Computed values

wurtzite AlN alloyed with Mg and Ta at 16.7% and 8.33% of the cation sites, respectively, (0001) epitaxial film, -1% biaxial strain, alloy modeled by one Al36Mg8Ta4N48 SQS by LDA (remark: not checked against measurements) → longitudinal sound speed along c at open circuit 8.94 km/s